Calculated properties

| Compound | Space group | Case | Method | Remark | Result |
|---|---|---|---|---|---|
| Nb3AlC2 | P63/mmc | - | r2SCAN | - | rms displacement at 298 K (Nb, c) 0.052 Å; rms displacement at 298 K (Nb, perpendicular to c) 0.049 Å; rms displacement at 298 K (Al, c) 0.060 Å; rms displacement at 298 K (Al, perpendicular to c) 0.091 Å; rms displacement at 298 K (C, c) 0.061 Å; rms displacement at 298 K (C, perpendicular to c) 0.058 Å |
| K2AgVS4 | Fddd | - | r2SCAN+SOC | - | undoped conductivity over relaxation time (a, 900 K) 0.0021 ×10¹⁸ per Ω m s; undoped conductivity over relaxation time (b, 900 K) 0.00073 ×10¹⁸ per Ω m s; undoped conductivity over relaxation time (c, 900 K) 0.00031 ×10¹⁸ per Ω m s |
| Sr3Ge2P4 | P21/c | at 600 K | r2SCAN+rVV10 | - | frequency below which heat is carried (50%) 46 cm-1; frequency below which heat is carried (90%) 85 cm-1 |
| SrBiO2Br | Cmcm | - | r2SCAN | without LO-TO splitting | top optical phonon 558 cm⁻¹ |